With optB88-vdW, we obtain for SiS₂ (space group No. 58) a computed band gap Eg of 0.72 eV.
With HSE06+D3, we obtain for TeSe₂ (space group No. 5) (+1.6% [010] uniaxial strain, lateral dimensions fixed) a computed band gap Eg of 1.61 eV.
Calculations on ZnMg₂Ba₃ (space group No. 123) with HISS+SOC yield a computed band gap Eg of 0.00 eV.
Calculations on ordered Sc₀.₅In₀.₅N (space group No. 51) with RS-DDH yield a computed band gap Eg of 1.93 eV.
With HSE06, we obtain for ordered Cd₀.₁₂₅Zn₀.₈₇₅Se₀.₂₅Te₀.₇₅ (space group No. 25) (under biaxial strain of +1.6% in the (010) plane, other dimensions fixed) a computed band gap Eg of 1.77 eV.
Calculations on Lu₂MgSiO₆ (space group No. 87) with r²SCAN yield a computed band gap Eg of 4.47 eV.
Calculations on Tl₂Ba₂O₅ (space group No. 46) (under biaxial strain of +2.4% in the (001) plane, other dimensions fixed) with B1WC yield a computed band gap Eg of 0.00 eV.
With HSE03, we obtain for B3P2Sb (space group Imm2) a computed band gap Eg of 1.01 eV.
With r2SCAN+D3(BJ)-ATM, we obtain for MgSrBaTe₃ (space group No. 63) (at the lattice parameters of BaCaMgTe₃) a computed band gap Eg of 1.86 eV.
With evGW0@r2SCAN, we obtain for ordered CuIn₀.₅Ga₀.₅O₂ (space group No. 12) a computed band gap Eg of 1.92 eV.
Calculations on ordered Mg₀.₂Zn₀.₈Se₀.₂Te₀.₈ (space group No. 44) with HSE06 yield a computed band gap Eg of 2.27 eV.
With HISS, we obtain for ScK₂SbTe₂S₂ (space group No. 10) a computed band gap Eg of 1.56 eV.
With HSE06+D3(BJ), we obtain for Pd₃TeSe₅ (space group No. 146) a computed band gap Eg of 0.00 eV.
With r2SCAN+D3(BJ), we obtain for WSCl₄ (space group No. 2) (at p = 1 GPa) a computed band gap Eg of 1.93 eV.
With HSE06, we obtain for TlHF₂ (space group No. 166) (+1% [0001] uniaxial strain, lateral dimensions fixed) a computed band gap Eg of 4.92 eV.
Calculations on CoNb₅ (space group No. 10) with LDA yield a computed band gap Eg of 0.00 eV.